Simulation summary

Fe7Co5Pd2 intermetallic (space group P4/mmm, No. 123) by SevenNet-0 (machine-learned potential) -> shear modulus (Hill average) 39.73 GPa, Young's modulus (Hill average) 107.1 GPa, elastic constant C11 168.2 GPa, elastic constant C12 61.51 GPa, elastic constant C13 115.5 GPa, elastic constant C33 149.9 GPa
Sc6Sn2N (space group Fm-3m) by MACE-MPA-0 (machine-learned potential) -> shear modulus (Hill average) 39.15 GPa, Young's modulus (Hill average) 101.5 GPa, elastic constant C11 114.0 GPa, elastic constant C12 67.98 GPa, elastic constant C44 55.89 GPa, Poisson's ratio (Hill average) 0.297
MnCu3Al6 intermetallic (space group P3m1, No. 156) by MACE-MPA-0 (machine-learned potential) -> shear modulus (Hill average) 58.40 GPa, Young's modulus (Hill average) 147.6 GPa, elastic constant C11 175.0 GPa, elastic constant C12 74.05 GPa, elastic constant C13 53.30 GPa, elastic constant C33 226.7 GPa
K4Pd2Te3Se (space group Cm, No. 8) by DFT-r2SCAN -> shear modulus (Hill average) 6.09 GPa, Young's modulus (Hill average) 16.91 GPa, energy of mixing from K2PdSe2 and K2PdTe2 in the Cmc21 structure 10.45 meV/atom, Poisson's ratio (Hill average) 0.388, longitudinal speed of sound in a polycrystal 2.793 km/s, transverse speed of sound in a polycrystal 1.195 km/s
GaSi3C3N (space group Pm, No. 6) by PET-OMAD-S (machine-learned potential) -> shear modulus (Hill average) 156.9 GPa, Young's modulus (Hill average) 375.3 GPa, Poisson's ratio (Hill average) 0.196, Vickers hardness (empirical estimate) 23.69 GPa, longitudinal speed of sound in a polycrystal 10.16 km/s, transverse speed of sound in a polycrystal 6.246 km/s
LiYS2 (space group R-3m) by DFT-r2SCAN -> shear modulus (Hill average) 30.93 GPa, Young's modulus (Hill average) 77.21 GPa, Poisson's ratio (Hill average) 0.248, longitudinal speed of sound in a polycrystal 5.329 km/s, transverse speed of sound in a polycrystal 3.084 km/s, elastic Debye temperature 372.9 K
Ga3Al4N7 (space group R-3m) by DFT-PBEsol -> shear modulus (Hill average) 185.3 GPa, Young's modulus (Hill average) 446.0 GPa, elastic constant C11 554.8 GPa, elastic constant C12 122.0 GPa
CuPtSb (space group Cmce) by MACE-MPA-0 (machine-learned potential) -> shear modulus (Hill average) 28.20 GPa, Young's modulus (Hill average) 77.65 GPa, Poisson's ratio (Hill average) 0.377, longitudinal speed of sound in a polycrystal 3.488 km/s, transverse speed of sound in a polycrystal 1.550 km/s, elastic Debye temperature 198.9 K
SrYGa4 intermetallic (space group I-4m2, No. 119) by MACE-MPA-0 (machine-learned potential) -> shear modulus (Hill average) 35.86 GPa, Young's modulus (Hill average) 88.88 GPa, elastic constant C11 92.43 GPa, elastic constant C12 40.03 GPa, elastic constant C13 32.07 GPa, elastic constant C33 119.6 GPa
K2LaO6I (space group Fm-3m, No. 225) by SevenNet-0 (machine-learned potential) -> shear modulus (Hill average) 46.32 GPa, Young's modulus (Hill average) 120.7 GPa, elastic constant C11 193.1 GPa, elastic constant C12 56.21 GPa, elastic constant C44 35.51 GPa, Poisson's ratio (Hill average) 0.302
cadmium metastannate (space group R3c, No. 161) by MACE-MPA-0 (machine-learned potential) -> shear modulus (Hill average) 66.93 GPa, Young's modulus (Hill average) 174.3 GPa, elastic constant C11 273.7 GPa, elastic constant C12 130.4 GPa, elastic constant C13 96.58 GPa, elastic constant C33 176.0 GPa
Y8Cu3Au3Zn2 intermetallic (space group I4/mmm, No. 139) by MACE-MPA-0 (machine-learned potential) -> shear modulus (Hill average) 33.69 GPa, Young's modulus (Hill average) 87.30 GPa, highest zone-centre vibration of the computed cell 145.1 cm⁻¹, energy of mixing from Y4Au3Zn and Y4Cu3Zn in the P4/mmm structure 3.453 meV/atom, Poisson's ratio (Hill average) 0.296, longitudinal speed of sound in a polycrystal 3.949 km/s